DFT results

WMo2Ni2 (space group I4mm) (-1.6% uniaxial strain along [001]) was studied in r2SCAN, where its cell parameter a equals 3.142 angstrom, its c equals 13.71 angstrom, its density equals 12.10 g/cm3, its average nearest-neighbor distance ⟨d_NN⟩ equals 2.529 angstrom, its min. Ni–1NN distance equals 2.482 angstrom and its longest Ni bond length in the first coordination shell equals 3.142 angstrom.

Within PET-OMAD-S (machine-learned potential), Ca2MgTe3 (space group Immm) is found to have an arithmetic mean of the Voigt and Reuss shear moduli of 26.99 GPa, a modulus of elasticity (Hill average) of 66.66 GPa, a Poisson's ratio ν_H in the Hill approximation of 0.235, a polycrystalline longitudinal elastic wave velocity v_l of 4.112 km/s, an isotropic aggregate V_S of 2.420 km/s and a θ_D^el of 259.1 K.

Within HSE06, B27-titanium monoboride (+4.5% uniaxial strain along [100]) is found to have a DOS near E_F (about ±0.2 eV) of 0.343 states/eV per atom, a strain energy of 27.22 meV per atom and a uniaxial stress (+ tensile, − compressive) of 17.98 GPa.

KSnTa2O6 (space group Fm-3m) was studied in r2SCAN, where its density equals 7.879 g/cm3, its average nearest-neighbor distance ⟨d_NN⟩ equals 2.176 angstrom, its cell parameter a equals 8.037 angstrom and its mean distance between the tin site and the 12 closest atoms equals 2.841 angstrom.